{"compound": "Cu₃Er₂CsS₅", "space_group": "Cmcm", "method": "HSEsol", "calculated density [g/cc]": 6.12, "decomposition energy (negative if stable) [meV per atom]": -29}
{"compound": "CdCa₂N₂", "space_group": "I4/mmm", "method": "r2SCAN", "calculated density [g/cc]": 4.25, "decomposition energy (negative if stable) [meV per atom]": 11}
{"compound": "In4Te3S2", "space_group": "C2/m", "method": "r²SCAN+rVV10", "calculated density [g/cc]": 6.00, "decomposition energy (negative if stable) [meV per atom]": 68, "energy of cohesion [eV/atom]": 3.19, "DOS at the Fermi level [per eV per atom]": 0.22}
{"compound": "InLu₂", "space_group": "P6₃/mmc", "method": "r2SCAN", "calculated density [g/cc]": 9.91, "decomposition energy (negative if stable) [meV per atom]": -10, "energy of cohesion [eV/atom]": 4.10, "DOS at the Fermi level [per eV per atom]": 0.93}
{"compound": "SnVTiC", "space_group": "P3̄m1", "method": "r²SCAN+rVV10", "calculated density [g/cc]": 6.79, "decomposition energy (negative if stable) [meV per atom]": 11, "energy of cohesion [eV/atom]": 5.88, "DOS at the Fermi level [per eV per atom]": 0.45}
{"compound": "AlICl₂", "space_group": "C2/m", "method": "r²SCAN+rVV10", "calculated density [g/cc]": 2.79, "decomposition energy (negative if stable) [meV per atom]": 59, "energy of cohesion [eV/atom]": 3.38}
{"compound": "Ti2TaCo", "space_group": "P4/mmm", "method": "r²SCAN+rVV10", "calculated density [g/cc]": 9.10, "decomposition energy (negative if stable) [meV per atom]": 42, "energy of cohesion [eV/atom]": 5.95, "DOS at the Fermi level [per eV per atom]": 0.83}
{"compound": "Sn₂GeO₆", "space_group": "P4₂/mnm", "method": "r2SCAN", "calculated density [g/cc]": 6.74, "decomposition energy (negative if stable) [meV per atom]": 28, "energy of cohesion [eV/atom]": 4.87}